Simulation summary

crystal, space group, functional, real part of the dielectric function at 633 nm, imaginary relative permittivity (2nk) at 633 nm
HfCu2Au8, "C2/m, No. 12", r2SCAN, -10, 22
Sc2HfRh, "Cmcm, No. 63", r2SCAN, -0.44, 19
Rb2TlSb2, "C2/m, No. 12", r²SCAN+rVV10, 6.4, 5.8
Y4As2PTe, "P2/m, No. 10", r²SCAN+rVV10, 8.5, 5.5
CaAg8In4, I4/mmm, r2SCAN, -20, 15
TiRhPdAl, "I-4m2, No. 119", r2SCAN, 8.7, 22
NiPt2Cu, "P4/mmm, No. 123", r2SCAN, -13, 22
Ca2Pd3Ge2, "Pmma, No. 51", r2SCAN, -8.5, 15
AgAuAl, "Cmcm, No. 63", r2SCAN, -12, 20
Rh12Ir3Cu, "P4/mmm, No. 123", r2SCAN, -35, 35
Ca4Ga2N, "I4_1/amd, No. 141", r2SCAN, 3.8, 17
Ni7Al, Fm-3m, r2SCAN, -10, 17